SCAN+rVV10 predicts that Ti4In3 [P6/mmm] has a volume of 18.6 Å³/atom.
SOGGA gives InSn [I4_1/amd] a volume of 25.5 Å³/atom.
r2SCAN meta-GGA gives Cs2AgBr [P4/mmm] a volume of 42.3 Å³/atom.
rev-vdW-DF2 gives Mg2Al2Se5 [P-3m1] a volume of 23.4 Å³/atom.